First-principles data

r²SCAN predicts that the BaCaGa4O8(010) surface [Imm2] (BaCaO2-terminated, with Ga2O3 beneath, from the bulk band edges) has an ionization potential (IP) of 5.26 eV.